| compound | symmetry | system | method | remark | result |
|---|---|---|---|---|---|
| diamond-cubic Ge | Fd-3m | Al on Ge's site next to interstitial F, at the measured lattice, charge 0 | DFT (r2SCAN) | - | QTAIM charge of a single Ge atom 2.6 Å away from the defect centre -0.51 e; Bader charge of one Ge atom 2.7 Å from the defect center (lower value of the 2 types at that distance) -0.53 e; partial charge q from Bader analysis of one Ge atom 2.7 Å away from the defect center, the higher in signed value of 2 types there 0.40 e; QTAIM charge of a single Ge atom 2.8 Å away from the defect centre -0.53 e; q_Bader(Ge) averaged over 2 atoms 3.8 Å from the defect center -0.01 e; q_Bader(Ge) averaged over 3 atoms 3.9 Å from the defect center 0.00 e |
| α-quartz GeO2 | P3121 | N on O's site, charge -1 | DFT (r2SCAN) | - | q_Bader(Ge) averaged over 2 atoms 1.8 Å from the defect center 2.35 e; QTAIM charge of a single O atom 2.8 Å away from the defect centre -1.26 e; q_Bader(O) averaged over 2 atoms 2.9 Å from the defect center -1.27 e; q_Bader(O) averaged over 4 atoms 3.0 Å from the defect center -1.26 e; QTAIM charge of a single Ge atom 3.1 Å away from the defect centre 2.52 e; QTAIM charge of a single O atom 3.1 Å away from the defect centre -1.26 e |
| InN | P63mc, no. 186 | Ge solute atom at an N lattice site near the I2 SF on (0001), net charge -1 e | DFT (r2SCAN) | - | Bader charge of Ge at the site nearest the fault plane -0.75 e; shortest interatomic distance from Ge at the site adjacent to the fault plane (closest site) 2.454 Å; Bader charge on Ge in the bulk-like region far from the fault -0.80 e; shortest bond length of Ge in the bulk-like region away from the fault 2.452 Å |
| AlRu | Pm-3m, no. 221 | Ge_Al at the unstable stacking fault (USF) of the [001](110) slip system | DFT (r2SCAN) | this method probably overstates the magnetism | Bader charge of Ge at the site nearest the fault plane 0.18 e; shortest interatomic distance from Ge at the site adjacent to the fault plane (closest site) 2.407 Å; Bader charge on Ge in the bulk-like region far from the fault 0.25 e; shortest bond length of Ge in the bulk-like region away from the fault 2.549 Å |
| Ge substituting for W in amorphous WN | - | mean of the per-site values | DFT (r2SCAN) | a learned potential made the glass | Bader effective charge of Ge, positive for electron loss 0.99 e; atomic volume of Ge from Bader analysis 12.1 Å^3; Ge magmom 0.0 μB; dNN of Ge 1.90 Å |
| adsorbate-free Mo (110) facet | - | Ge atom (in GeH; bonded to H, and to 4 Mo of the surface) of reacted GeH4 (split into GeH (on Mo) and 3 × H (on Mo)), areal coverage of 0.89 per square nanometer | r²SCAN on r²SCAN+rVV10 geometries | other products may be lower | atoms-in-molecules (AIM) charge on Ge in the ground state -0.12 e; Bader charge on core-ionised Ge, counting the hole's positive charge -0.36 e; number of electrons gained by the adsorbate on core-hole formation from Bader analysis, which overestimates the charge transfer 1.17 |
| monoclinic ZrO2 | P21/c | Ge on Zr's site next to N on O's site, charge -1, on the O site with 4 Zr at 2.15 to 2.27 Å, atom: Ge with 3 O at 1.81 to 1.91 Å and 1 N at 1.87 Å, part of the defect | DFT (r2SCAN) | - | QTAIM atomic charge of Ge in the ground state 2.29 e |
| single interstitial Ge atom in a-Al2O3 | - | for q = 0, averaged over cells with only the lowest-energy site of each counted | DFT (r2SCAN) | a learned potential made the glass | Bader effective charge of Ge, positive for electron loss -0.01 e; spin moment of the whole cell (N↑ − N↓) 0 μB |
| α-quartz SiO2 | - | pair made of H in an interstitial position and Ge incorporated on the Si sublattice (H(i)–Ge(Si)), charge +1, atom: Ge with 4 O at 1.70 to 1.89 Å, part of the defect | DFT (r2SCAN) | - | QTAIM atomic charge of Ge in the ground state 2.56 e |
| SiC | P63mc | Ge on C's site at the quadruple Shockley stacking fault (4,4) on (0001), 4H polytype, Zhdanov numbers counted towards the Si face, charge 0 | r²SCAN (VASP) | - | Bader charge of Ge at the site nearest the fault plane -1.9 e; distance from Ge on the site closest to the fault plane to its nearest Si neighbor 2.159 Å; off-site shift Δr(Ge) at the site closest to the fault 0.00 Å; Bader charge on Ge in the bulk-like region far from the fault -1.9 e; smallest germanium–silicon separation well away from the fault 2.163 Å; distance of the Ge atom from its ideal site in the bulk-like region far from the fault 0.02 Å |
| bare Si0.5Ge0.5(100) in the p(2×2) buckled-dimer reconstruction | - | surface Ge atom (bonded to 3 Si, and to Al of the adsorbate; 0.3 Å below the adsorbate-free surface's top heavy atom) beside reacted AlEt3 (split into C4H10Al (on Ge) and C2H5 (on Si)), areal coverage of 0.82 per square nanometer | r²SCAN on r²SCAN+rVV10 geometries | one random arrangement of the alloy; other products may be lower | atoms-in-molecules (AIM) charge on Ge in the ground state -0.77 e; Bader charge on core-ionised Ge, counting the hole's positive charge -1.23 e |
| adsorbate-free Ru (0001) facet | - | Ge atom (in GeH; bonded to H, and to 3 Ru of the surface) of reacted GeH4 (split into GeH (on Ru) and 3 × H (on Ru)), areal coverage of 0.99 per square nanometer | r²SCAN on r²SCAN+rVV10 geometries | other products may be lower | atoms-in-molecules (AIM) charge on Ge in the ground state 0.48 e; Bader charge on core-ionised Ge, counting the hole's positive charge 0.17 e; number of electrons gained by the adsorbate on core-hole formation from Bader analysis, which overestimates the charge transfer 1.22 |
| adsorbate-free Cu (111) facet | - | Ge atom (bonded to 3 Cu of the surface) of reacted GeH2 (split into Ge (on Cu) and 2 × H (on Cu)), areal coverage of 1.14 per square nanometer | r²SCAN on r²SCAN+rVV10 geometries | other products may be lower | atoms-in-molecules (AIM) charge on Ge in the ground state 0.17 e; Bader charge on core-ionised Ge, counting the hole's positive charge -0.15 e; number of electrons gained by the adsorbate on core-hole formation from Bader analysis, which overestimates the charge transfer 1.32 |
| GaAs | F-43m, no. 216 | Ga-site Ge at the (111) ESF, net charge +1 e | r²SCAN (VASP) | - | Bader charge of Ge at the site nearest the fault plane 0.5 e; distance from Ge on the site closest to the fault plane to its nearest As neighbor 2.457 Å; off-site shift Δr(Ge) at the site closest to the fault 0.01 Å; Bader charge on Ge in the bulk-like region far from the fault 0.5 e; smallest germanium–arsenic separation well away from the fault 2.461 Å; distance of the Ge atom from its ideal site in the bulk-like region far from the fault 0.00 Å |
| GaP | F-43m | Ge on Ga's site at the antiphase boundary on (110), after sliding sideways from the ideal structure, charge +1 | DFT (r2SCAN) | - | Bader charge of Ge at the site nearest the fault plane 0.46 e; shortest interatomic distance from Ge at the site adjacent to the fault plane (closest site) 2.344 Å; Bader charge on Ge in the bulk-like region far from the fault 0.77 e; shortest bond length of Ge in the bulk-like region away from the fault 2.345 Å |
| InAs | F-43m | Ge on In's site at the antiphase boundary on (110), after sliding sideways from the ideal structure, charge +1 | DFT (r2SCAN) | - | Bader charge of Ge at the site nearest the fault plane 0.28 e; shortest interatomic distance from Ge at the site adjacent to the fault plane (closest site) 2.48 Å; Bader charge on Ge in the bulk-like region far from the fault 0.54 e; shortest bond length of Ge in the bulk-like region away from the fault 2.486 Å |
| beta-Ga2O3 | - | pair made of Ge incorporated on the Ga sublattice and C incorporated on the O sublattice (Ge(Ga)–C(O)), charge +1, on the O site with 3 Ga at 1.84 to 1.94 Å and the Ga site with 4 O at 1.84 to 1.87 Å, atom: Ge with 3 O at 1.79 to 1.82 Å and 1 C at 1.91 Å, part of the defect | DFT (r2SCAN) | - | QTAIM atomic charge of Ge in the ground state 2.15 e |
| Al3Sc | Pm-3m | Ge on Al's site at the antiphase boundary on (111), with a shift of 1/2[1-10] | r²SCAN (VASP) | - | Bader charge of Ge at the site nearest the fault plane -1.4 e; distance from Ge on the site closest to the fault plane to its nearest Al neighbor 2.791 Å; off-site shift Δr(Ge) at the site closest to the fault 0.04 Å; Bader charge on Ge in the bulk-like region far from the fault -1.4 e; smallest germanium–scandium separation well away from the fault 2.830 Å; distance of the Ge atom from its ideal site in the bulk-like region far from the fault 0.00 Å |
| single interstitial Ge atom in a-Si3N4 | - | for q = +1, averaged over cells with only the lowest-energy site of each counted | DFT (r2SCAN) | a learned potential made the glass; the guest binds to a flaw of the glass in some cells; charge or spin leaves the guest in some cells | Bader effective charge of Ge, positive for electron loss 0.86 e; spin moment of the whole cell (N↑ − N↓) 1 μB |
| TiSi2 | Fddd, no. 70 | Ge diffusing interstitially, lattice constants ordered as a < b < c | DFT (r2SCAN) | - | Bader atomic charge of germanium in the transition-state configuration -1.22 e; m_Ge at the TS 0.0 μB; transition-state relaxation volume 21.8 Å^3; minimum Ge-Si distance at the transition state 2.28 Å; minimum Ge-Ti distance at the transition state 2.52 Å |
| Ir | Fm-3m, no. 225 | Ir-site Ge at the (111) ISF | DFT (r2SCAN) | - | Bader charge of Ge at the site nearest the fault plane 0.72 e; shortest interatomic distance from Ge at the site adjacent to the fault plane (closest site) 2.706 Å; Bader charge on Ge in the bulk-like region far from the fault 0.72 e; shortest bond length of Ge in the bulk-like region away from the fault 2.715 Å; defect relaxation volume away from the fault, in the bulk-like region 0.2 Å^3 |
| Ge substituting for Ta in amorphous Ta36Si14N50 | - | mean of the per-site values | DFT (r2SCAN) | a learned potential made the glass | Bader effective charge of Ge, positive for electron loss 0.95 e; atomic volume of Ge from Bader analysis 12.2 Å^3; Ge magmom 0.0 μB; dNN of Ge 1.91 Å |
| β-Si3N4 | - | pair made of O incorporated on the N sublattice and Ge incorporated on the Si sublattice (O(N)–Ge(Si)), charge +1, on the N site with 3 Si at 1.73 Å, atom: Ge with 3 N at 1.79 Å and 1 O at 1.93 Å, part of the defect | DFT (r2SCAN) | - | QTAIM atomic charge of Ge in the ground state 2.21 e |